First-principles data

## HfN (Fm-3m), Pd migration by the vacancy mechanism, on N's site, paired with a vacancy of N
r²SCAN results
Bader charge on Pd in the most stable configuration: -1.73 e
magnetic moment of Pd in the lowest-energy state: 0 Bohr magnetons
ground-state relaxation volume: 14.9 Å^3
shortest Pd–Hf interatomic distance in the most stable configuration: 2.46 Å

## bare Pd(111), surface Pd atom (bonded to 9 Pd, and to 2 C of the adsorbate; 0.1 Å above the adsorbate-free surface's top heavy atom; one of 2 alike) beside intact adsorbed pyridine, coverage 0.95 per nm²
r2SCAN on r2SCAN+rVV10 geometries results
initial-state Bader charge of Pd (no core hole): 0.07 e
Bader charge of Pd with the core hole (hole charge included): 0.24 e

## tantalum nitride (P-6m2), added Pd atom, having taken the site of one N, which it pushed off
r²SCAN results
net Bader charge of palladium: -0.80 e
μ(Pd): 0 Bohr magnetons
trace of the relaxation volume tensor: 25.4 Å^3
shortest palladium-nitrogen distance: 2.02 Å
shortest palladium-tantalum distance: 2.39 Å

## Ta2C (P-3m1), interstitial Pd
r²SCAN results
net Bader charge of palladium: -1.56 e
μ(Pd): 0 Bohr magnetons
trace of the relaxation volume tensor: 19.8 Å^3
shortest palladium-tantalum distance: 2.31 Å